DFT results

Within HSE06, F$_{\mathrm{O}}$–Al$_{\mathrm{La}}$ in hexagonal La$_{2}$O$_{3}$ (charge 0, spin 1/2, on the O site with 6 La at a mean 2.73 Å, about C1 symmetry, nucleus: F with 5 La at 2.56 to 2.91 Å and 1 O at 2.94 Å, part of the defect, 2.72 Å from the atom with the most spin) (remark: the cell is far too small for this state; in a test radical the isotropic part was over 25% off the all-electron value) is found to have a principal ¹⁹F hyperfine value (smallest in size) of 4.81 MHz, a principal ¹⁹F hyperfine value (middle in size) of 5.58 MHz, a principal ¹⁹F hyperfine value (largest in size) of 6.37 MHz and a core-polarization part of the isotropic ¹⁹F hyperfine coupling of 0.20 MHz. F on O's site next to Zn on In's site in bixbyite In2O3 [Ia-3] (charge +1, spin 1/2, on the In site with 6 O at a mean 2.19 Å, about C1 symmetry, nucleus: F with 3 In at 2.18 to 2.35 Å, part of the defect, 3.65 Å from the atom with the most spin) was studied in HSE06 (remark: in a test radical the isotropic part was over 25% off the all-electron value), where its principal ¹⁹F hyperfine value (smallest in size) equals -5.14 MHz, its principal ¹⁹F hyperfine value (middle in size) equals -5.80 MHz, its principal ¹⁹F hyperfine value (largest in size) equals -6.48 MHz and its core-polarization part of the isotropic ¹⁹F hyperfine coupling equals 0.84 MHz.